r²SCAN shifted to the HSE06 gap gives In2F3 (C2/m) a theoretical optical absorption onset relative to E_g of 0.96 eV, a photon energy at which the direct absorption coefficient reaches 10 μm⁻¹ of 2.95 eV, a direct-transition absorption coefficient α(589 nm) of 0.00 per μm and an ideal solar cell efficiency for a 0.5 μm thick absorber with direct absorption only of 5.4 %.
r²SCAN+U shifted to the HSE06 gap predicts that Bi1 Cr1 O4 (Cmmm) has a theoretical optical absorption onset relative to E_g of 1.26 eV, a photon energy at which the direct absorption coefficient reaches 10 μm⁻¹ of 2.83 eV, a direct-transition absorption coefficient α(589 nm) of 0.32 per μm and an ideal solar cell efficiency for a 0.5 μm thick absorber with direct absorption only of 8.3 %.
r²SCAN shifted to the HSE06 gap gives Bi2 O7 Se1 (P1) a theoretical optical absorption onset relative to E_g of 0.18 eV, a photon energy at which the direct absorption coefficient reaches 10 μm⁻¹ of 2.17 eV, a direct-transition absorption coefficient α(589 nm) of 5.9 per μm and an ideal solar cell efficiency for a 0.5 μm thick absorber with direct absorption only of 22.9 %.
r²SCAN+rVV10 shifted to the HSE06 gap predicts that As1 Bi1 Sr2 Zn1 (Cmc2_1) has a theoretical optical absorption onset relative to E_g of 0.88 eV, a photon energy at which the direct absorption coefficient reaches 10 μm⁻¹ of 1.92 eV, a direct-transition absorption coefficient α(589 nm) of 16 per μm and an ideal solar cell efficiency for a 0.5 μm thick absorber with direct absorption only of 10.5 %.
r²SCAN+rVV10 shifted to the HSE06 gap gives Ir1 Se4 W1 (Cm) a theoretical optical absorption onset relative to E_g of 0.08 eV, a photon energy at which the direct absorption coefficient reaches 10 μm⁻¹ of 1.38 eV, a direct-transition absorption coefficient α(589 nm) of 14 per μm and an ideal solar cell efficiency for a 0.5 μm thick absorber with direct absorption only of 30.5 %.
r²SCAN+rVV10 shifted to the HSE06 gap predicts that Cs3 Dy3 Pa1 S8 (R-3m) (remark: 4f levels left out) has a theoretical optical absorption onset relative to E_g of 0.36 eV, a photon energy at which the direct absorption coefficient reaches 10 μm⁻¹ of 4.58 eV, a direct-transition absorption coefficient α(589 nm) of 1.2 per μm and an ideal solar cell efficiency for a 0.5 μm thick absorber with direct absorption only of 14.2 %.
r²SCAN+rVV10 shifted to the HSE06 gap predicts that Au1 Cs1 S2 Zn1 (Cmme) has a theoretical optical absorption onset relative to E_g of 0.07 eV, a photon energy at which the direct absorption coefficient reaches 10 μm⁻¹ of 3.54 eV, a direct-transition absorption coefficient α(589 nm) of 0.00 per μm and an ideal solar cell efficiency for a 0.5 μm thick absorber with direct absorption only of 7.1 %.
r²SCAN+U shifted to the HSE06 gap predicts that H1 Mn1 O10 P3 Rb1 (C2/c) has a theoretical optical absorption onset relative to E_g of 0.41 eV, a photon energy at which the direct absorption coefficient reaches 10 μm⁻¹ of 6.50 eV, a direct-transition absorption coefficient α(589 nm) of 0.00 per μm and an ideal solar cell efficiency for a 0.5 μm thick absorber with direct absorption only of 4.4 %.
r²SCAN+rVV10 shifted to the HSE06 gap predicts that Ba2 Bi2 S1 Sr2 (I4/mmm) has a theoretical optical absorption onset relative to E_g of 0.12 eV, a photon energy at which the direct absorption coefficient reaches 10 μm⁻¹ of 1.81 eV, a direct-transition absorption coefficient α(589 nm) of 20 per μm and an ideal solar cell efficiency for a 0.5 μm thick absorber with direct absorption only of 28.6 %.
r²SCAN+rVV10 shifted to the HSE06 gap gives Bi1 Ge1 K1 S4 (P2_1/c) a theoretical optical absorption onset relative to E_g of 0.33 eV, a photon energy at which the direct absorption coefficient reaches 10 μm⁻¹ of 3.41 eV, a direct-transition absorption coefficient α(589 nm) of 0.00 per μm and an ideal solar cell efficiency for a 0.5 μm thick absorber with direct absorption only of 5.9 %.
r²SCAN shifted to the HSE06 gap predicts that Ca2 P3 Zn2 (C2/m) has a theoretical optical absorption onset relative to E_g of 0.71 eV, a photon energy at which the direct absorption coefficient reaches 10 μm⁻¹ of 2.42 eV, a direct-transition absorption coefficient α(589 nm) of 5.6 per μm and an ideal solar cell efficiency for a 0.5 μm thick absorber with direct absorption only of 18.6 %.
r²SCAN+rVV10 shifted to the HSE06 gap predicts that As3 In5 S3 (Pmm2) has a theoretical optical absorption onset relative to E_g of 0.24 eV, a photon energy at which the direct absorption coefficient reaches 10 μm⁻¹ of 2.69 eV, a direct-transition absorption coefficient α(589 nm) of 6.0 per μm and an ideal solar cell efficiency for a 0.5 μm thick absorber with direct absorption only of 26.3 %.
r²SCAN+rVV10 shifted to the HSE06 gap gives Cl8 H2 Pt1 Tl1 (C2/m) a theoretical optical absorption onset relative to E_g of 0.16 eV, a photon energy at which the direct absorption coefficient reaches 10 μm⁻¹ of 0.99 eV, a direct-transition absorption coefficient α(589 nm) of 3.0 per μm and an ideal solar cell efficiency for a 0.5 μm thick absorber with direct absorption only of 14.2 %.
r²SCAN+rVV10 shifted to the HSE06 gap predicts that C10H12Br2CuN4O2 (P-1) has a theoretical optical absorption onset relative to E_g of 0.09 eV, a photon energy at which the direct absorption coefficient reaches 10 μm⁻¹ of 3.84 eV, a direct-transition absorption coefficient α(589 nm) of 0.00 per μm and an ideal solar cell efficiency for a 0.5 μm thick absorber with direct absorption only of 4.9 %.
r²SCAN+rVV10 shifted to the HSE06 gap gives Ge1 Nb2 Se4 (P2_1/c) a theoretical optical absorption onset relative to E_g of 0.12 eV, a photon energy at which the direct absorption coefficient reaches 10 μm⁻¹ of 0.80 eV, a direct-transition absorption coefficient α(589 nm) of 17 per μm and an ideal solar cell efficiency for a 0.5 μm thick absorber with direct absorption only of 2.0 %.
r²SCAN+rVV10 shifted to the HSE06 gap gives Mn1 S4 Sb2 (C2/m) a theoretical optical absorption onset relative to E_g of 0.64 eV, a photon energy at which the direct absorption coefficient reaches 10 μm⁻¹ of 2.78 eV, a direct-transition absorption coefficient α(589 nm) of 0.39 per μm and an ideal solar cell efficiency for a 0.5 μm thick absorber with direct absorption only of 14.0 %.
r²SCAN+rVV10 shifted to the HSE06 gap predicts that Ag2 Ba2 Se5 Th1 (C2/m) has a theoretical optical absorption onset relative to E_g of 0.29 eV, a photon energy at which the direct absorption coefficient reaches 10 μm⁻¹ of 3.20 eV, a direct-transition absorption coefficient α(589 nm) of 1.3 per μm and an ideal solar cell efficiency for a 0.5 μm thick absorber with direct absorption only of 15.9 %.
r²SCAN shifted to the HSE06 gap predicts that Ba1 Bi2 O6 Sr1 (P2_1) has a theoretical optical absorption onset relative to E_g of 0.82 eV, a photon energy at which the direct absorption coefficient reaches 10 μm⁻¹ of 2.04 eV, a direct-transition absorption coefficient α(589 nm) of 27 per μm and an ideal solar cell efficiency for a 0.5 μm thick absorber with direct absorption only of 11.6 %.
r²SCAN+rVV10 shifted to the HSE06 gap predicts that Ag2 F7 Si1 (C2/c) has a theoretical optical absorption onset relative to E_g of 0.00 eV, a photon energy at which the direct absorption coefficient reaches 10 μm⁻¹ of 1.39 eV and an ideal solar cell efficiency for a 0.5 μm thick absorber with direct absorption only of 33.6 %.
r²SCAN+U shifted to the HSE06 gap gives Ti3O5 (trititanium pentoxide) (P1) a theoretical optical absorption onset relative to E_g of 0.12 eV, a photon energy at which the direct absorption coefficient reaches 10 μm⁻¹ of 1.55 eV, a direct-transition absorption coefficient α(589 nm) of 17 per μm and an ideal solar cell efficiency for a 0.5 μm thick absorber with direct absorption only of 29.7 %.
r²SCAN+rVV10 shifted to the HSE06 gap predicts that Gd2 I2 Sn1 (P-3m1) has a theoretical optical absorption onset relative to E_g of 0.49 eV, a photon energy at which the direct absorption coefficient reaches 10 μm⁻¹ of 0.78 eV, a direct-transition absorption coefficient α(589 nm) of 22 per μm and an ideal solar cell efficiency for a 0.5 μm thick absorber with direct absorption only of 1.7 %.
r²SCAN+U shifted to the HSE06 gap gives Co4 O8 Sr1 (C2/m) a theoretical optical absorption onset relative to E_g of 0.02 eV, a photon energy at which the direct absorption coefficient reaches 10 μm⁻¹ of 2.89 eV, a direct-transition absorption coefficient α(589 nm) of 0.00 per μm and an ideal solar cell efficiency for a 0.5 μm thick absorber with direct absorption only of 12.4 %.
r²SCAN+U shifted to the HSE06 gap predicts that Ba2 O6 Sc1 W1 (C2/m) has a theoretical optical absorption onset relative to E_g of 0.24 eV, a photon energy at which the direct absorption coefficient reaches 10 μm⁻¹ of 3.35 eV, a direct-transition absorption coefficient α(589 nm) of 4.1 per μm and an ideal solar cell efficiency for a 0.5 μm thick absorber with direct absorption only of 20.3 %.
r²SCAN+U+rVV10 shifted to the HSE06 gap predicts that Cr2 Mo1 O8 (Cmm2) has a theoretical optical absorption onset relative to E_g of 0.03 eV, a photon energy at which the direct absorption coefficient reaches 10 μm⁻¹ of 2.72 eV, a direct-transition absorption coefficient α(589 nm) of 0.00 per μm and an ideal solar cell efficiency for a 0.5 μm thick absorber with direct absorption only of 10.6 %.
r²SCAN+rVV10 shifted to the HSE06 gap gives Al1 P3 Rb6 (P2_1/m) a theoretical optical absorption onset relative to E_g of 0.50 eV, a photon energy at which the direct absorption coefficient reaches 10 μm⁻¹ of 2.25 eV, a direct-transition absorption coefficient α(589 nm) of 4.8 per μm and an ideal solar cell efficiency for a 0.5 μm thick absorber with direct absorption only of 19.6 %.
r²SCAN shifted to the HSE06 gap gives As2 Cu2 Na3 Rb1 (Pm) a theoretical optical absorption onset relative to E_g of 0.37 eV, a photon energy at which the direct absorption coefficient reaches 10 μm⁻¹ of 1.89 eV and an ideal solar cell efficiency for a 0.5 μm thick absorber with direct absorption only of 21.9 %.
r²SCAN shifted to the HSE06 gap gives As1 Ga3 S3 (Cm) a theoretical optical absorption onset relative to E_g of 0.74 eV, a photon energy at which the direct absorption coefficient reaches 10 μm⁻¹ of 3.50 eV, a direct-transition absorption coefficient α(589 nm) of 0.81 per μm and an ideal solar cell efficiency for a 0.5 μm thick absorber with direct absorption only of 14.3 %.
r²SCAN+rVV10 shifted to the HSE06 gap predicts that As2 Rb2 Si1 (Ibam) has a theoretical optical absorption onset relative to E_g of 0.54 eV, a photon energy at which the direct absorption coefficient reaches 10 μm⁻¹ of 2.55 eV, a direct-transition absorption coefficient α(589 nm) of 0.00 per μm and an ideal solar cell efficiency for a 0.5 μm thick absorber with direct absorption only of 12.5 %.
r²SCAN shifted to the HSE06 gap gives Ag1 C2 O6 Tl1 (R-3) a theoretical optical absorption onset relative to E_g of 0.19 eV, a photon energy at which the direct absorption coefficient reaches 10 μm⁻¹ of 3.39 eV, a direct-transition absorption coefficient α(589 nm) of 0.00 per μm and an ideal solar cell efficiency for a 0.5 μm thick absorber with direct absorption only of 12.1 %.
r²SCAN+U shifted to the HSE06 gap predicts that Fe3 O6 Ti1 (P1) has a theoretical optical absorption onset relative to E_g of 0.11 eV, a photon energy at which the direct absorption coefficient reaches 10 μm⁻¹ of 1.58 eV, a direct-transition absorption coefficient α(589 nm) of 2.2 per μm and an ideal solar cell efficiency for a 0.5 μm thick absorber with direct absorption only of 26.8 %.
r²SCAN+rVV10 shifted to the HSE06 gap predicts that At1 Sc1 Se1 (Pmmn) has a theoretical optical absorption onset relative to E_g of 0.33 eV, a photon energy at which the direct absorption coefficient reaches 10 μm⁻¹ of 2.74 eV, a direct-transition absorption coefficient α(589 nm) of 0.0075 per μm and an ideal solar cell efficiency for a 0.5 μm thick absorber with direct absorption only of 14.4 %.
r²SCAN+U shifted to the HSE06 gap predicts that La2 Ni1 O6 Tl1 (P2_1/c) has a theoretical optical absorption onset relative to E_g of 0.49 eV, a photon energy at which the direct absorption coefficient reaches 10 μm⁻¹ of 2.30 eV, a direct-transition absorption coefficient α(589 nm) of 2.9 per μm and an ideal solar cell efficiency for a 0.5 μm thick absorber with direct absorption only of 15.4 %.